Simulation summary

| Compound | Space group | Case | Functional | Result | observed |
|---|---|---|---|---|---|
| Ag4 Bi2 O5 | No. 52 | - | HSE06, with r2SCAN's spin-orbit correction | calculated energy gap of the photodiode's absorbing layer 2.75 eV | - |
| Ag1 Mg3(30-31) slab | No. 194 | - | DFT (r2SCAN) | surface formation energy 0.8 J/m2 | - |
| Co1 Fe7(11-20) slab | No. 166 | - | DFT (r2SCAN) | surface formation energy 2.6 J/m2 | - |
| Pr2Pt3Si5 | Ibam | - | DFT (r2SCAN) | electrical resistivity due to phonon scattering at 300 K in the direction of highest conductivity, calculated with r²SCAN 27.77 micro-ohm cm | - |
| Fe4 Ir1 | No. 87 | - | DFT (r2SCAN) | compression modulus 206 GPa | - |
| Ag2 Ge1 S4 Sr1 | No. 23 | - | DD-RSH-CAM with spin-orbit coupling | calculated energy by which the lowest direct gap exceeds the band gap with the DD-RSH-CAM functional 0.30 eV | - |
| Ba3 Mg1 Nb1 O9 Ta1 | No. 156 | - | DFT (r2SCAN) | total magnetic moment per atom 0.0 μ_B/atom | - |
| Cu2FeF9 | P-3m1 | - | r2SCAN+U | volume per atom 13 Å3/atom | - |
| Al4 C2 S1 Se1(101) slab | No. 82 | - | DFT (r2SCAN) | surface formation energy 1.5 J/m2 | - |
| Hf1 O4 Sn1 | No. 65 | - | perturbation theory (r2SCAN) | ε∞ (AMSET input) 4.2 | - |
| B6 Cr2 V3(101) slab | No. 65 | nonmagnetic calculation | DFT (PBEsol) | electron work function 4.8 eV | - |
| I1 La1 Pt1 | No. 198 | - | hybrid DFT (HSE06) | calculated Eg^dir 2.64 eV | - |
| Al2 Ti1(118) slab | No. 141 | - | DFT (r2SCAN) | surface formation energy 1.8 J/m2 | - |
| hexagonal Mn3Ga(30-31) slab | - | - | DFT (r2SCAN) | surface formation energy 1.5 J/m2 | - |
| C2 Ta1 Y1 | No. 166 | - | Eliashberg theory (on r2SCAN's linear response, with PBEsol's spin-orbit correction) | electronic heat capacity coefficient calculated with r2SCAN, after any correction for spin-orbit interaction 1.69 mJ/(mol K²); anisotropic Migdal–Eliashberg critical temperature Tc (r²SCAN, SOC-corrected where applicable) 0.2 K; λ 0.36; Tc from the isotropic Eliashberg equations using r2SCAN with any SOC correction applied 0.1 K; clean-limit London penetration depth (r2SCAN, with any spin-orbit correction) 73 nm; ξ_clean (r²SCAN, incl. spin-orbit coupling correction, if any) 4910 nm | - |
| magnesium oxide (MgO) | - | - | Boltzmann equation in the hybrid HSE06 | proportion of lattice thermal conductivity due to interband phonon tunnelling at 300 K (Boltzmann transport, HSE06) 0.00 %; κL,max/κL,min at 300 K (HSE06, BTE) 1.00; smallest principal value of the HSE06 BTE lattice thermal conductivity tensor at 300 K 54.27 W/(m K); mean ratio of phonon linewidth to phonon frequency at 300 K from the Boltzmann equation with HSE06 force constants 0.80 %; directionally averaged HSE06 κL at 300 K 54.3 W/(m K) | thermal conductivity 36 W/(m K) (cubic) |
| B2 C6 Ca1 | No. 191 | - | r2SCAN+rVV10 | modulus of rigidity (G) 82 GPa; E 207 GPa | - |
| Ti3GaO | Cmcm | - | DFT (r2SCAN) | mass density 5.67 g cm⁻³; energy relative to the most stable decomposition products -21 meV per atom; energy of cohesion 5.40 eV/atom; electronic DOS g(EF) 0.65 per eV per atom | - |
| CsLuS2 | P63/mmc | - | Boltzmann equation in r2SCAN | coherence fraction κC/(κP + κC) at 300 K from r2SCAN BTE calculations 1.93 %; anisotropy factor κ_lat(max)/κ_lat(min) at T = 300 K from the BTE with the r2SCAN meta-GGA 1.85; lattice thermal conductivity along the least conductive direction at 300 K (r2SCAN) 2.46 W/(m K); average phonon broadening relative to mode frequency at 300 K from the BTE with the r2SCAN functional 1.80 %; lattice thermal conductivity (κxx + κyy + κzz)/3 at 300 K (r2SCAN, BTE) 3.85 W/(m K) | - |
| Cl7 Nb3 | No. 64 | - | hybrid DFT (HSE06) | calculated electronic band gap 1.4 eV | - |
| B20 manganese monosilicide(201) slab | No. 198 | - | DFT (r2SCAN) | electron work function 4.4 eV | - |
| Ge6 Pr2 Zn3 | No. 63 | - | r2SCAN+rVV10 | mass density 7.02 g cm⁻³; energy relative to the most stable decomposition products -8 meV per atom; electronic DOS g(EF) 0.20 per eV per atom | - |
| Fe1 Nb8 | No. 69 | - | DFT (r2SCAN) | mass density 8.53 g cm⁻³; energy relative to the most stable decomposition products 55 meV per atom; energy of cohesion 6.19 eV/atom; electronic DOS g(EF) 1.07 per eV per atom | - |
| In4Te2Se3 | C2/m | - | r2SCAN+rVV10 | ΔEf -0.5 eV/atom | - |